With PBEsol on HSE06 geometries, we obtain for N on C's site next to a vacancy of Si in 4H-SiC in P63mc (4H polytype, charge 0, spin 3/2, on the hexagonal site of C and the quasi-cubic site of Si, about Cs symmetry, nucleus: C with 4 Si at 1.88 to 1.90 Å, 2.92 Å from the atom with the most spin, mean of 3 alike) (remark: a state with opposed spins is lower; not HSE06's ground state) an isotropic ¹³C hyperfine coupling constant of 6.08 MHz, a ¹³C anisotropic hyperfine parameter b (A∥ = a + 2b) of 1.86 MHz and an atomic spin population (Voronoi partitioning) of 0.053 electrons.
Calculations on a nearest-neighbor O_{C}–Va_{C} pair in cubic diamond (C) (charge -2, spin 1, about Cs symmetry, nucleus: C with 4 C at 1.54 to 1.56 Å, 4.42 Å from the atom with the most spin, mean of 2 alike) with r2SCAN on HSE06 geometries (remark: in a test radical the isotropic part was over 25% off the all-electron value) yield an isotropic ¹³C hyperfine coupling constant of 16.0 MHz and a ¹³C anisotropic hyperfine parameter b (A∥ = a + 2b) of 1.95 MHz.